First-principles data

formula & space group & case & method & result \\
\hline
trigonal Sc2Ge2Te5 & P-3m1 & +4.5% (0001) biaxial strain, out-of-plane dimension fixed & rev-vdW-DF2 & mean nearest-neighbour (NN) spacing 2.971 angstrom; shortest bond length from Te to its first coordination sphere 2.885 angstrom; maximum first-shell Te–neighbour separation r_max 3.133 angstrom \\
orthorhombic NbTi3O8 & Pmm2 & +4.5% (100) biaxial strain, out-of-plane dimension fixed & r2SCAN meta-GGA & mean nearest-neighbour (NN) spacing 1.921 angstrom; shortest bond length from O to its first coordination sphere 1.852 angstrom; maximum first-shell O–neighbour separation r_max 2.145 angstrom \\
orthorhombic ZrHf3O8 & Cmmm & in the unit cell of ZrTi3O8 & DFT-LDA & mean nearest-neighbour (NN) spacing 1.965 angstrom; ⟨d⟩ from the Hf site to its 6 NNs 1.974 angstrom \\
Ir2ZnB2 & I4/mmm & -3.6% biaxial strain in the (001) plane, other dimensions held & GGA-PBE & mean nearest-neighbour (NN) spacing 2.186 angstrom; shortest bond length from Ir to its first coordination sphere 2.128 angstrom; maximum first-shell Ir–neighbour separation r_max 2.128 angstrom \\
monoclinic SbP4TaO10 & Pc & -1.5% (010) biaxial strain, out-of-plane dimension fixed & GGA-PBE & mean nearest-neighbour (NN) spacing 1.676 angstrom; shortest bond length from O to its first coordination sphere 1.589 angstrom; maximum first-shell O–neighbour separation r_max 2.044 angstrom \\
CoNiF4 & Cmmm & +3.6% shear strain between [001] and [010] & GGA-PBE & mean nearest-neighbour (NN) spacing 2.022 angstrom; shortest bond length from Co to its first coordination sphere 2.026 angstrom; maximum first-shell Co–neighbour separation r_max 2.074 angstrom \\
InAlO3 & R3c & +2% biaxial strain in the (0001) plane, other dimensions held & GGA-PBE & mean nearest-neighbour (NN) spacing 1.977 angstrom; shortest bond length from In to its first coordination sphere 2.159 angstrom; maximum first-shell In–neighbour separation r_max 2.313 angstrom \\
CuPt-type InGaAs2 & - & +4.5% (0001) biaxial strain, out-of-plane dimension fixed & GGA-PBEsol & mean nearest-neighbour (NN) spacing 2.562 angstrom; shortest bond length from As to its first coordination sphere 2.484 angstrom; maximum first-shell As–neighbour separation r_max 2.677 angstrom \\
CaZn2Sb2 & P-3m1 & +3% biaxial strain in the (0001) plane, other dimensions held & DFT-LDA & mean nearest-neighbour (NN) spacing 2.802 angstrom; shortest bond length from Zn to its first coordination sphere 2.703 angstrom; maximum first-shell Zn–neighbour separation r_max 2.756 angstrom \\
CdSe & - & sheet & GGA-PBEsol & mean nearest-neighbour (NN) spacing 2.738 angstrom; geometric thickness (center to center of the outermost atoms) 3.247 angstrom; cell parameter a 3.876 angstrom; ⟨d⟩ from the Cd site to its 5 NNs 2.777 angstrom \\
orthorhombic CdMg2ZnO4 & Amm2 & +2.4% (001) biaxial strain, out-of-plane dimension fixed & GGA-PBEsol & mean nearest-neighbour (NN) spacing 2.016 angstrom; shortest bond length from Zn to its first coordination sphere 2.022 angstrom; maximum first-shell Zn–neighbour separation r_max 2.064 angstrom \\
thortveitite (Sc2Si2O7) & C2/m & +2% biaxial strain in the (001) plane, other dimensions held & GGA-PBEsol & mean nearest-neighbour (NN) spacing 1.731 angstrom; shortest bond length from Si to its first coordination sphere 1.630 angstrom; maximum first-shell Si–neighbour separation r_max 1.654 angstrom \\
Cu2GaN2I & I-4m2 & on the lattice of Cu2AlN2I & GGA-PBE & mean nearest-neighbour (NN) spacing 2.166 angstrom; ⟨d⟩ from the Ga site to its 4 NNs 2.043 angstrom \\
In3GaSe3S & - & sheet, -2.4% biaxial strain in its plane & GGA-PBE & mean nearest-neighbour (NN) spacing 2.539 angstrom; geometric thickness (center to center of the outermost atoms) 5.391 angstrom; shortest bond length from Ga to its first coordination sphere 2.480 angstrom; maximum first-shell Ga–neighbour separation r_max 2.667 angstrom \\
orthorhombic YHf2Ta & Pmm2 & in the unit cell of YHf2V & GGA-PBE & mean nearest-neighbour (NN) spacing 3.044 angstrom; ⟨d⟩ from the Ta site to its 12 NNs 3.149 angstrom \\
rhombohedral Sn2SeTe & R-3m & [1-100], [0001] shear strain component = +4.5% & GGA-PBE & mean nearest-neighbour (NN) spacing 3.014 angstrom; shortest bond length from Te to its first coordination sphere 3.127 angstrom; maximum first-shell Te–neighbour separation r_max 3.215 angstrom \\
tetragonal SnCdSeTe & P4/mmm & in the unit cell of SnGeSeTe & r2SCAN meta-GGA & mean nearest-neighbour (NN) spacing 2.987 angstrom; ⟨d⟩ from the Cd site to its 6 NNs 3.005 angstrom \\
trigonal GaAlAsSb & P3m1 & +2% (0001) biaxial strain, out-of-plane dimension fixed & GGA-PBEsol & mean nearest-neighbour (NN) spacing 2.545 angstrom; shortest bond length from Al to its first coordination sphere 2.555 angstrom; maximum first-shell Al–neighbour separation r_max 2.689 angstrom \\
Ge4SeS7 & - & 2D form, in the unit cell of Sn4SeS7 & GGA-PBEsol & mean nearest-neighbour (NN) spacing 2.485 angstrom; geometric thickness (center to center of the outermost atoms) 2.795 angstrom; ⟨d⟩ from the Ge site to its 6 NNs 2.499 angstrom \\
trigonal CdHgS2 & P3m1 & under uniaxial strain of +2% in the [0001] direction, other dimensions fixed & GGA-PBEsol & mean nearest-neighbour (NN) spacing 2.552 angstrom; shortest bond length from Hg to its first coordination sphere 2.561 angstrom; maximum first-shell Hg–neighbour separation r_max 2.570 angstrom \\
orthorhombic NbW3Se8 & Imm2 & [001], [010] shear strain component = +3% & PBE+D3(BJ) & mean nearest-neighbour (NN) spacing 2.541 angstrom; shortest bond length from Se to its first coordination sphere 2.530 angstrom; maximum first-shell Se–neighbour separation r_max 2.586 angstrom \\
NiSbS3 & - & 2D form & GGA-PBE & mean nearest-neighbour (NN) spacing 2.361 angstrom; geometric thickness (center to center of the outermost atoms) 2.884 angstrom; cell parameter a 6.326 angstrom; ⟨d⟩ from the Sb site to its 4 NNs 2.702 angstrom \\
WVS2Te2 & - & 2D form, isotropic in-plane strain of +1.5% & GGA-PBE & mean nearest-neighbour (NN) spacing 2.498 angstrom; geometric thickness (center to center of the outermost atoms) 3.247 angstrom; shortest bond length from W to its first coordination sphere 2.403 angstrom; maximum first-shell W–neighbour separation r_max 2.423 angstrom \\
rhombohedral RbBe2BO3F2 & R32 & in the unit cell of KBe2BO3F2 & GGA-PBE & mean nearest-neighbour (NN) spacing 1.608 angstrom; ⟨d⟩ from the Rb site to its 6 NNs 2.818 angstrom \\
orthorhombic VPt2NiSi2 & Pmc21 & in the unit cell of VCo2NiSi2 & GGA-PBE & mean nearest-neighbour (NN) spacing 2.236 angstrom; ⟨d⟩ from the Pt site to its 4 NNs 2.295 angstrom \\
EuNb2O6 & P4/mmm & +2% uniaxial strain along [001], other dimensions held & GGA-PBEsol & mean nearest-neighbour (NN) spacing 2.056 angstrom; shortest bond length from Nb to its first coordination sphere 1.933 angstrom; maximum first-shell Nb–neighbour separation r_max 2.108 angstrom \\
hexagonal CrB2 & P6/mmm & in the unit cell of MoB2 & GGA-PBEsol & mean nearest-neighbour (NN) spacing 1.958 angstrom; ⟨d⟩ from the Cr site to its 12 NNs 2.392 angstrom \\
orthorhombic Sc2AlN3 & Immm & in the unit cell of Sc2GaN3 & GGA-PBE & mean nearest-neighbour (NN) spacing 2.172 angstrom; ⟨d⟩ from the Al site to its 6 NNs 2.179 angstrom \\
Li2BiVO6 & P4/m & on the lattice of Li2BiNbO6 & r2SCAN meta-GGA & mean nearest-neighbour (NN) spacing 2.032 angstrom; ⟨d⟩ from the V site to its 6 NNs 1.923 angstrom \\
TaVCo4 & F-43m & on the lattice of TaNbCo4 & GGA-PBEsol & mean nearest-neighbour (NN) spacing 2.476 angstrom; ⟨d⟩ from the V site to its 16 NNs 2.782 angstrom \\
monoclinic Fe2InP & P21 & -2.4% (100) biaxial strain, out-of-plane dimension fixed & GGA-PBEsol & mean nearest-neighbour (NN) spacing 2.257 angstrom; shortest bond length from Fe to its first coordination sphere 2.150 angstrom; maximum first-shell Fe–neighbour separation r_max 2.258 angstrom \\
rhombohedral K2TaSbO6 & R-3 & in the unit cell of Ag2TaSbO6 & GGA-PBE & mean nearest-neighbour (NN) spacing 2.135 angstrom; ⟨d⟩ from the K site to its 3 NNs 2.778 angstrom \\